DFT results

Crystal, Symmetry, Case, Functional, Result
Ti2Pt2Ni2InAl, "P-4m2, no. 115", +0.5% [001] uniaxial strain, r²SCAN+rVV10, density of states within about 0.2 eV of the Fermi level 0.759 states/eV per atom
Sr2SSe, "P4/mmm, no. 123", -, hybrid DFT (HSE06), calculated smallest direct gap 3.258 eV
beta-Si3N4, -, under +3.38% shear between [0001] and [11-20], DFT (PBEsol), lowest optical phonon at the zone centre (negative if imaginary) 174.1 cm⁻¹
Cs2AcLaSeS3, "Pm, no. 6", -, hybrid DFT (HSE06), highest zone-centre vibration of the computed cell 235.9 cm⁻¹; energy of mixing from Cs2AcLaS4 and Cs2AcLaSe4 in the P2/m structure 1.513 meV/atom